Calculated properties

1. a-Al<sub>2</sub>O<sub>3</sub> with OH coverage of 7.2 nm⁻², surface Al atom (bonded to 5 O, and to O of the adsorbate; 1.8 Å below the adsorbate-free surface's top heavy atom) beside intact adsorbed Hf(OMe)4, adsorbed at a surface density of 0.90 × 10¹⁴ per cm²: r2SCAN ΔSCF on r2SCAN+rVV10 geometries (remark: its lab check passed, but had no case like this; one small patch, and a learned potential made the glass; the surface is metastable, as it has a lower form; partly dissociated, with a bond stretched by over 18%; its calibration, in a metal, may not carry over; a bond of the surface opens) core-level Al 2p3/2 binding energy (from the vacuum level of the adsorbate-free surface, calibrated to one measured line) 79.74 eV
2. bare NiAl(110) surface, Al atom (bonded to 3 N, and to Ni of the surface) of intact adsorbed Al(NMe2)3, adsorbed at a surface density of 1.08 × 10¹⁴ per cm²: RPBE ΔSCF on r2SCAN+rVV10 geometries (remark: its lab check passed, but had no case like this; its calibration, in a metal, may not carry over) core-level Al 2p3/2 binding energy (from the Fermi level, calibrated to one measured line) 72.96 eV
3. AlN(0001) surface with 3/4 of the topmost Al atoms terminated by NH<sub>2</sub> and the remaining 1/4 by NH<sub>3</sub>, Al atom (bonded to 3 C, and to N of the surface) of intact adsorbed AlMe3, adsorbed at a surface density of 1.00 × 10¹⁴ per cm²: r2SCAN ΔSCF on r2SCAN+rVV10 geometries (remark: its lab check passed, but had no case like this; the slab has an unscreened polarization field; the slab's own field lowers the top's lines by roughly 0.55 eV against the substrate's; its calibration, in a metal, may not carry over) core-level Al 2p3/2 binding energy (from the vacuum level of the adsorbate-free surface, calibrated to one measured line) 76.28 eV
4. bare RuAl(110) surface, surface Al atom (bonded to 6 Ru and 4 Al, and to Cl and Si of the adsorbate; level with the adsorbate-free surface's top heavy atom) beside reacted SiCl2 (split into ClSi (on Al and Ru) and Cl (on Al and Ru)), adsorbed at a surface density of 1.00 × 10¹⁴ per cm²: PBEsol ΔSCF on r2SCAN+rVV10 geometries (remark: its lab check passed, but had no case like this; its calibration, in a metal, may not carry over; other products may be lower) core-level Al 2p3/2 binding energy (from the Fermi level, calibrated to one measured line) 72.62 eV